Q: What does r2SCAN shifted to the HSE06 gap give for Ca(NH2)2 (space group P21/c)?
A: The refractive index n along [010] at λ = 589 nm is 1.67, the refractive index (589 nm, 41° from c) is 1.67 and the index of refraction at 21° to the a-axis for a wavelength of 589 nm is 1.70.

Task: estimate the DFT-r2SCAN result for NbMn4Pt15 (space group P4/mmm).
Answer: 4d-projected electron count per Nb site in the occupied bands 4.1, barycentre of the filled part of the Nb 4d band referenced to the Fermi energy -3.93 eV, 3d-projected electron count per Mn site in the occupied bands 5.5, barycentre of the filled part of the Mn 3d band referenced to the Fermi energy -2.88 eV, 5d-projected electron count per Pt site in the occupied bands 9.0 and barycentre of the filled part of the Pt 5d band referenced to the Fermi energy -3.55 eV

Q: What does r2SCAN+rVV10 give for MgIn2Te4 (space group R-3m)?
A: The occupied Te 5p band center relative to the valence band maximum is -2.26 eV.

Task: estimate the DFT-r2SCAN result for AlTaO4 (space group I41md).
Answer: ab-plane hole mass 1.6 m_e and c-axis hole effective mass 2.1 m_e